{"compound": "monoclinic ZrO2", "space_group": "P21/c", "system": "F on O's site next to Si on Zr's site, charge 0, spin 1/2, on the O site with 4 Zr at a mean 2.21 Å, about C1 symmetry, nucleus: O with 1 Si at 1.66 Å and 2 Zr at 2.13 to 2.22 Å, 1.66 Å from the atom with the most spin", "method": "PBEsol on HSE06 geometries", "remark": "this charge is never the stable one", "Fermi contact hyperfine coupling a_iso of ¹⁷O [MHz]": -59.4, "uniaxial hyperfine constant b of the oxygen-17 nucleus (A∥ = a + 2b) [MHz]": -8.02, "quadrupolar coupling constant χ of oxygen-17 [MHz]": -3.03, "net unpaired spin inside the atomic Voronoi polyhedron [electrons]": 0.052}
{"compound": "hafnia (HfO2)", "space_group": "Pca21, orthorhombic", "system": "Y_Hf–La_Hf, charge -1, spin 1/2, about C1 symmetry, nucleus: O with 1 O at 2.12 Å, 3 Hf at 2.18 to 2.23 Å and 1 Y at 2.40 Å, 2.12 Å from the atom with the most spin", "method": "r2SCAN on HSE06 geometries", "remark": "this charge is never the stable one; the electron may be partly the host's own; in a test radical the isotropic part was over 25% off the all-electron value", "Fermi contact hyperfine coupling a_iso of ¹⁷O [MHz]": -76.8, "uniaxial hyperfine constant b of the oxygen-17 nucleus (A∥ = a + 2b) [MHz]": -56.6}
{"compound": "sapphire (aluminum oxide)", "system": "Cu_i–Ga_Al, charge +3, spin 1, about C1 symmetry, nucleus: O with 1 Cu at 1.92 Å and 4 Al at 1.92 to 2.12 Å, 1.92 Å from the atom with the most spin", "method": "HSE06", "Fermi contact hyperfine coupling a_iso of ¹⁷O [MHz]": -18.7, "uniaxial hyperfine constant b of the oxygen-17 nucleus (A∥ = a + 2b) [MHz]": -15.0, "quadrupolar coupling constant χ of oxygen-17 [MHz]": -3.50, "quadrupolar asymmetry parameter η_Q": 0.83, "net unpaired spin inside the atomic Voronoi polyhedron [electrons]": 0.158, "s-projected spin magnetization within the atom's PAW sphere [electrons]": 0.006}
{"compound": "quartz (silica)", "space_group": "P3221, trigonal", "system": "Li_i–Al_Si, charge +1, spin 1/2, about C1 symmetry, nucleus: O with 2 Si at 1.60 to 1.64 Å, 2.52 Å from the atom with the most spin", "method": "PBEsol on HSE06 geometries", "remark": "HSE06, which gave the structure, may spread the hole too far", "Fermi contact hyperfine coupling a_iso of ¹⁷O [MHz]": -7.63, "uniaxial hyperfine constant b of the oxygen-17 nucleus (A∥ = a + 2b) [MHz]": -16.9, "quadrupolar coupling constant χ of oxygen-17 [MHz]": -4.25, "net unpaired spin inside the atomic Voronoi polyhedron [electrons]": 0.102}
{"compound": "ordered Hf0.5Zr0.5O2", "space_group": "Pc, monoclinic", "system": "v_O–Ta_Hf, polar orthorhombic phase, Hf and Zr in alternate (001) planes, charge -2, spin 1/2, on the O site with 1 Hf and 2 Zr at a mean 2.11 Å, about C1 symmetry, nucleus: O with 2 Hf at 2.13 to 2.24 Å and 2 Zr at 2.16 to 2.24 Å, 5.15 Å from the atom with the most spin", "method": "PBEsol on HSE06 geometries", "Fermi contact hyperfine coupling a_iso of ¹⁷O [MHz]": -7.51, "uniaxial hyperfine constant b of the oxygen-17 nucleus (A∥ = a + 2b) [MHz]": -1.39, "quadrupolar coupling constant χ of oxygen-17 [MHz]": -1.30, "net unpaired spin inside the atomic Voronoi polyhedron [electrons]": 0.009}